Simulation summary

Calculations on Cs2In2As2O (C2/m) with the study of doping limits (r²SCAN+rVV10, against HSE06's band edges) yield an EF − EV at the p-type doping limit of -0.07 eV and a CBM energy minus n-type Fermi-level pinning energy of -0.51 eV.